Calculations on the reaction MoHCp(CO)3(g) + 1/4 CH3CH(CH3)OH(g) → Mo(s) + 1/4 CH3C(CH3)O(g) + 13/8 CH2CHCCH(g) + 3/2 CO2(g) with CCSD(T) with measured sublimation enthalpies yield a reaction enthalpy ΔH at T = 298 K of 2.43 eV.
With ωB97M(2) with measured sublimation enthalpies, we obtain for the reaction Rh(EtCp)(CO)2(g) → Rh(s) + 19/20 cyclo[C(CHCH3)CHCHCHCH](g) + 2 CO(g) + 7/20 CH4(g) (remark: the same calculation in ωB97M-V missed its lab check) a reaction enthalpy ΔH at T = 298 K of 1.82 eV.